Computed values

ordered Hf0.5Zr0.5O2 [Pc, monoclinic], defect pair of tantalum replacing hafnium and magnesium replacing hafnium, polar orthorhombic phase, Hf and Zr in alternate (001) planes, charge -2, spin 1/2, about C1 symmetry, nucleus: Ta with 7 O at 2.01 to 2.31 Å, part of the defect and with the most spin / hybrid DFT (HSE06) (remark: transition-metal guests' couplings missed their lab check; much of the isotropic part may be the PAW potential's error; the PAW potential made test molecules' isotropic parts too large; the orbital term is left out, and may be large; the isotropic part lacks core polarization; in a test radical the isotropic part was over 25% off the all-electron value) / smallest-magnitude principal value of the ¹⁸¹Ta hyperfine coupling tensor: -362 MHz / ¹⁸¹Ta principal hyperfine constant of second-largest magnitude: -415 MHz / ¹⁸¹Ta hyperfine tensor principal value of largest magnitude: -614 MHz